Calculated properties

otherwise H-covered Si(110), reaction H2O(g) → OH* + H* (dissociative adsorption) at two top atoms that surface each other across a trough (bare Si and bare Si), 1.25 nm² cell by RPBE//r2SCAN+rVV10 (remark: not checked against measurements) → precursor-state adsorption energy before reaction (negative = bound) 0.02 eV, ΔE_rxn from the separated reactants to the product -2.39 eV
α-cristobalite SiO2(101) with 4.9 single Si-OH groups per nm², reaction Hf-O-H* + InMe3 → Hf-O-InMe2* + CH4 (next cycle's ligand exchange; following O-H* + HfCl4 → O-HfCl3* + HCl and then O-HfCl3* + H2O → O-HfCl2(OH)* + HCl and then O-HfCl2(OH)* + H2O → O-HfCl(OH)2* + HCl and then O-HfCl(OH)2* + H2O → O-Hf(OH)3* + HCl; the grafted Hf is bonded to one O and one OH of the surface), 1.63 nm² surface cell by r2SCAN+rVV10 (remark: not checked against measurements) → precursor-state adsorption energy before reaction (negative = bound) -0.95 eV, E_rxn (separated products vs. separated reactants) -1.57 eV, energy of reaction from isolated reactants to isolated products, at the best site identified -1.70 eV, reaction energy excluding product desorption (separated reactants to adsorbed products) -1.72 eV, desorption energy of the gas-phase product 0.14 eV
H-covered Ge(110), reaction SiCl4(g) + H* → SiCl3* + HCl(g) (exchange with a surface group; the two bonds swap partners) at a surface Ge atom, 1.36 nm² cell by ωB97M-V//r2SCAN+rVV10 (remark: not checked against measurements) → precursor-state adsorption energy before reaction (negative = bound) -0.35 eV, E_rxn (separated products vs. separated reactants) 0.52 eV
4H-polytype SiC(0001) covered by H, reaction AlCH3(g) + H* → AlH(CH3)* (insertion in a surface bond) at a surface Si atom, 0.98 nm² surface cell by r2SCAN+rVV10 (remark: not checked against measurements) → precursor-state adsorption energy before reaction (negative = bound) -0.23 eV, ΔE_rxn from the separated reactants to the product -1.43 eV
amorphous HfO2 surface with an OH density of 6.7 nm⁻², reaction O-H* + MoO2Cl2 → O-MoO2Cl* + HCl (first ligand exchange), 1.19 nm² surface cell by RPBE//r2SCAN+rVV10 (remark: not checked against measurements; one patch of a glass that a learned potential made) → precursor-state adsorption energy before reaction (negative = bound) -0.06 eV, energy of reaction from isolated reactants to isolated products, at the best site identified 0.06 eV
Si(110) surface with its remaining dangling bonds terminated by H, reaction AsH3(g) → AsH2* + H* (dissociative adsorption; AsH2 goes to the Si atom and H to the Ge atom) at two bonded surface atoms (bare Si and bare Ge), 1.25 nm² surface cell by RPBE//r2SCAN+rVV10 (remark: not checked against measurements) → precursor-state adsorption energy before reaction (negative = bound) -0.13 eV, ΔE_rxn from the separated reactants to the product -1.31 eV
(0001) face of beta-Si3N4 bearing 6.0 fluorine atoms and 6.0 NH per square nanometer, ligand transfer F* + HCl → Cl* + HF, which hands Cl to a top Si atom (originally bonded to 3 N and 1 F), 1.50 nm² surface cell by ωB97M-V//r2SCAN+rVV10 (remark: not checked against measurements) → adsorption energy of the unreacted molecule (negative = exothermic) -0.25 eV, reaction energy at infinite separation of both reactants and products 0.60 eV, E(adsorbed products) − E(separated reactants) 0.38 eV, desorption energy of the volatile product 0.22 eV
F-terminated m-ZrO2(-111) (18.0 F nm⁻²), ligand transfer F* + HI → I* + HF, which hands I to a top Zr atom (originally bonded to 5 F and 3 O), 1.33 nm² surface cell by RPBE//r2SCAN+rVV10 (remark: not checked against measurements; the starting site has a lower form; the surface is metastable, as it has a lower form) → adsorption energy of the unreacted molecule (negative = exothermic) 0.28 eV, reaction energy at infinite separation of both reactants and products 0.79 eV, E(adsorbed products) − E(separated reactants) 1.31 eV, desorption energy of the volatile product -0.52 eV
bare Ir(111), etch step CH3F(g) → CH3 (on 1 Ir) + F (on 1 Ir) (CH3F breaking its C-F bond), 1.02 nm² cell by RPBE//r2SCAN+rVV10 (remark: not checked against measurements) → adsorption energy of the unreacted molecule (negative = exothermic) 0.23 eV, ΔE from the separated reactants to the product 0.11 eV
YF3(010) slab, ligand transfer F* + Al(CH3)3 → CH3* + AlF(CH3)2, which hands CH3 to a top Y atom (originally bonded to 8 F), 1.66 nm² surface cell by r2SCAN+rVV10 (remark: not checked against measurements) → adsorption energy of the unreacted molecule (negative = exothermic) -1.24 eV, reaction energy at infinite separation of both reactants and products 0.80 eV, E(adsorbed products) − E(separated reactants) -1.14 eV, desorption energy of the volatile product 1.94 eV
ZnF2(110) slab, ligand transfer F* + SiCl2(CH3)2 → Cl* + SiFCl(CH3)2, which hands Cl to a top Zn atom (originally bonded to 5 F), 1.65 nm² surface cell by RPBE//r2SCAN+rVV10 (remark: not checked against measurements) → adsorption energy of the unreacted molecule (negative = exothermic) 0.13 eV, reaction energy at infinite separation of both reactants and products -0.49 eV, E(adsorbed products) − E(separated reactants) 0.30 eV, desorption energy of the volatile product -0.79 eV
clean AlN(0001)-2×2 with Al adatoms, reaction NH3(g) → NH2* + H* (dissociative adsorption; NH2 goes to the Al rest atom and H to the Al adatom) at an adatom and the nearest rest atom (bare Al and bare Al), 1.00 nm² cell by RPBE//r2SCAN+rVV10 (remark: not checked against measurements) → energy of adsorption of the unreacted species (exothermic taken as negative) -1.40 eV, ΔE_rxn (separated reactants → product) -1.33 eV
hydrogen-covered Si0.75Ge0.25 (001) surface with 2×1 periodicity, apart from the reaction site, reaction SiH2Cl2(g) → SiH2Cl* + Cl* (dissociative adsorption) at the two atoms of one dimer (bare Si and bare Si), 2.41 nm² surface cell by HSE06-D3(BJ)//r2SCAN+rVV10 with a ωB97M-V cluster correction (remark: not checked against measurements; one random arrangement of the alloy) → precursor-state adsorption energy before reaction (negative = bound) -0.52 eV, ΔE_rxn from the separated reactants to the product -2.49 eV